DFT results

Compound & Case & Method & Remark & Result \\
\hline
single Si vacancy in the near-interface region of Al$_2$O$_3$ on (001)-oriented Si & 3.0 Å into the Si from interface 2, the lower (001) face of Si against Al2O3, at a site bonded to 4 Si & HSE & one site in one model; one charge is only metastable; a nearby site is lower; a lower state of another sort isn't counted; this method missed its lab check; includes rebonding & energy level above the valence band of silicon for a vertical change of charge state from +2 to +1 -0.05 eV; lattice relaxation energy following the vertical +2 → +1 transition 0.20 eV; ΔQ between the relaxed geometries of charge states +2 and +1 4.5 amu^½ Å \\
interstitial H near the interface of HfSiO4 on Si(001) & 3.7 Å into the Si from interface 1, the upper (001) face of Si against HfSiO4, bonded to 2 Si at charge +1, bonded to 1 Si at charge -1 & HSE & one site in one model; a metastable level; its depth differs with its charge; this method missed its lab check; includes rebonding & energy level above the valence band of silicon for a vertical change of charge state from +1 to 0 1.11 eV; lattice relaxation energy following the vertical +1 → 0 transition 0.41 eV; energy level above the valence band of silicon for a vertical change of charge state from 0 to +1 0.46 eV; lattice relaxation energy following the vertical 0 → +1 transition 0.24 eV; ΔQ between the relaxed geometries of charge states +1 and 0 6.0 amu^½ Å \\
near-interface H interstitial in Si$_2$N$_2$O/Si(001) & bonded to 1 N (charge +1) or 1 Si (charge -1), 2.7 Å into Si from interface 1 & HSE & one site in one model; a metastable level; this method missed its lab check; includes rebonding & energy level above the valence band of silicon for a vertical change of charge state from -1 to 0 0.31 eV; lattice relaxation energy following the vertical -1 → 0 transition 0.35 eV; ΔQ between the relaxed geometries of charge states 0 and -1 5.4 amu^½ Å \\